DFT results

interstitial H in amorphous In-Ga-Sn-Zn oxide (In:Ga:Sn:Zn = 2:1:1:2) by HSE (remark: a learned potential made the glass; not checked against measurements; the RPA puts such levels lower in energy) → between-sample standard deviation of the +1/-1 thermodynamic transition level, with each charge state at its energetically most favorable site and the -1 state restricted to the hydride 0.18 eV